Simulation summary

r2SCAN+rVV10 gives V₂NbS₆ [C2/m, No. 12] a magnetisation of 0.18 T and a spin polarisation at Fermi level of 60 %.
r2SCAN predicts that Ir₂FeBa₃O₉ [P6₃/mmc, No. 194] has a magnetisation of 0.46 T and a spin polarisation at Fermi level of -100 %.
r2SCAN+rVV10 gives EuSb₂F₁₂ [C2, No. 5] a magnetisation of 0.36 T and a spin polarisation at Fermi level of 80 %.
r2SCAN predicts that UNi4In [F-43m] has a magnetisation of 0.056 T and a spin polarisation at Fermi level of -10 %.
r2SCAN gives Ag6MnF12 [R-3] a magnetisation of 0.042 T and a spin polarisation at Fermi level of 100 %.
r2SCAN+rVV10 predicts that ZnSr₆N [C2/m, No. 12] has a magnetisation of 0.040 T and a spin polarisation at Fermi level of 18 %.
r2SCAN predicts that MgCr₃S₆O₂₄ [R3, No. 146] has a magnetisation of 0.22 T.
r2SCAN predicts that orthorhombic CaVO3 [Pnma] has a magnetisation of 0.22 T and a spin polarisation at Fermi level of 100 %.
r2SCAN+rVV10 gives C₂₂H₁₈CoN₂O₁₀ [P1̄, No. 2] a magnetisation of 0.074 T.
r2SCAN+rVV10 predicts that NbTeSe [R3m, No. 160] has a magnetisation of 0.13 T and a spin polarisation at Fermi level of -66 %.
r2SCAN gives NiBa₂O₄ [I4/mmm, No. 139] a magnetisation of 0.085 T and a spin polarisation at Fermi level of -65 %.
r2SCAN gives Ac3NbO6Cl3 [P21/m] a magnetisation of 0.050 T.